According to r2SCAN+rVV10, C₃H₁₀CuO₈ (P1̄) has a net magnetization of 0.064 T.

According to r²SCAN, GaMn₂S₄ (Fd3̄m) has a sulfur electric field gradient (EFG) asymmetry parameter of 0.00, a S quadrupolar coupling constant CQ (absolute value) of 13.0 MHz and a frequency of the uppermost S NQR line of 6.52 MHz.